Q: What does r²SCAN give for the RuMnAs (20-21) surface (P-62m, No. 189)?
A: The surface energy is 1.45 J/m².

Q: What does GGA-PBEsol give for the point defect v_Cu× in AgCu4Zr (F-43m, No. 216)?
A: The change of the net moment by a vacancy is 0.00 μB.